Calculated properties

Formula; Space group; Method; Remark; Energy of mixing from In2GaP3 and In2GaSb3 in the P-4m2 structure [meV/atom]
In8Ga4Sb5P7; No. 5; DFT-HSE06; doubtful: it includes the strain energy of another functional's geometry; 50.94